## (0 1 0) Pd2AsTe surface [#14], 16.1 Å film
AM05 results
remark: doubtful: it includes the strain energy of another functional's geometry
surface formation energy: 0.84 J m⁻²

## Ti3MoGa2 [Cmmm], (100) surface, 4.3 Å film
r²SCAN results
surface formation energy: 2.05 J m⁻²